* gas-phase reaction InH2(NH2) → InH(NH2) + H: ωB97M-V//PBE0-D3(BJ) (remark: not checked against measurements) bond dissociation enthalpy at 298 K 306.7 kJ/mol, free energy change ΔG for the reaction at 298 K, 1 bar 272 kJ/mol, free energy change ΔG for the reaction at 500 K, 1 bar 248 kJ/mol, free energy change ΔG for the reaction at 700 K, 1 bar 223 kJ/mol
* gas-phase reaction YCl3 → YCl2 + Cl: r2SCAN-D4//PBE0-D3(BJ) (remark: not checked against measurements) bond dissociation enthalpy at 298 K 516.1 kJ/mol